{"compound": "bare Mo(110) versus amorphous Si3N4 with 4.3 NH2 and 4.3 NH per nm²", "system": "initial uptake of MoCl5 with no inhibitor, precursor at 10 Pa", "method": "transition-state theory on r2SCAN+rVV10 (no better than guessing on published processes)", "remark": "this method missed its lab check on sticking probabilities; first steps on ideal surfaces, not a film's selectivity; one patch of a glass that a learned potential made; the slab has a lower form; this approach missed its lab check on selectivity; uptake on Mo(110) may be too high; uptake on Si3N4 may be too high", "log10 of the uptake rate on Mo(110) over that on Si3N4 (250 °C)": 0.0, "log10 of the uptake rate on Mo(110) over that on Si3N4 (400 °C)": 0.1, "log10 of the uptake rate on Mo(110) over that on Si3N4 (550 °C)": 0.5}